BaGe6 (No. 11), Cs substitutional on Ba (Cs_Ba), sublattice concentration 1/4 by DFT-PBEsol -> density of states within about 0.4 eV of the Fermi level 0.317 states/eV per atom